MoFeCo6 in P4/mmm by DFT (r2SCAN) -> magnetic polarization J 1.29 T, spin polarization at EF -58 %
triclinic Mn5Sb(PO4)6 in P1, no. 1 by r2SCAN+U -> magnetic polarization J 0.16 T